Computed values

crystal & symmetry & case & lab value & method & remark & formation energy per atom [eV atom⁻¹] \\
\hline
HfNbVSi6 & P2 & - & - & DFT-PBE & - & -0.48 \\
ordered WSnS1.5Se2.5 & #6 & - & - & r2SCAN+rVV10 & doubtful: it includes the strain energy of another functional's geometry & -0.29 \\
NbP (niobium phosphide) & #194 & - & - & PET-OMat-S (machine-learned potential) & - & -0.55 \\
FeTbEr2 & #62 & - & - & DFT-PBE & - & -0.02 \\
HfN & P63/mmc & started as P63/mmc & HfN (NaCl type, Fm-3m): formation enthalpy = -369.4 kJ/mol & DFT-PBE & - & -1.70 \\
ordered TiMo0.5W1.5Al5 & #99 & - & - & DFT-PBE & doubtful: it includes the strain energy of another functional's geometry & -0.16 \\
ordered Hf0.25Ti0.75Si & #47 & - & - & DFT (LDA) & doubtful: it includes the strain energy of another functional's geometry & -0.60 \\
ilmenite-type silver antimonate & - & - & - & SevenNet-0+D3(BJ) (machine-learned potential) & - & -1.08 \\
HfZrN2 & P-6m2 & P-6m2 order with 25% unlike pairs & - & PET-OMAD-S (machine-learned potential) & - & -1.92 \\
ordered Cd0.5Zn0.5Se & #156 & - & - & PET-OMAD-S (machine-learned potential) & - & -0.59 \\
Ni2MnFe3B6 & #38 & - & - & DFT-PBE & - & -0.36 \\
CoAg2Al2 & R-3m & spins ferromagnetic & - & DFT (LDA) & doubtful: it includes the strain energy of another functional's geometry & -0.13 \\
In3Sc2YN6 & #107 & - & - & DFT-PBEsol & - & -0.86 \\
CSi11 & #8 & - & - & DFT-PBE & - & 0.12 \\
Nb3Al3C4 & #156 & - & - & MACE-MPA-0 (machine-learned potential) & - & 0.05 \\
ordered In0.4Ga0.6As0.6P0.4 & #160 & - & - & DFT (LDA) & - & -0.27 \\
Ni3Co3FeMn & #166 & - & - & DFT-PBEsol & - & 0.00 \\
SrCaHf2O6 & Fm-3m & - & - & DFT-PBEsol & - & -3.41 \\
Ca6MnN5 & P63/mcm & spins ferromagnetic & - & DFT-PBE & doubtful: it includes the strain energy of another functional's geometry & -1.09 \\
Janus SnSSe & P3m1 & - & - & PBE+D3(BJ) & - & -0.44 \\
ordered CuTe0.5Se0.5 & #187 & - & - & DFT-PBEsol & - & -0.02 \\
TiSnPb2O6 & #25 & - & - & DFT-PBE & - & -1.81 \\
NiCoRuGe6 & #156 & - & - & DFT-PBEsol & - & -0.18 \\
Cr2SbFeO6 & R3 & - & - & PBE+U & - & -1.94 \\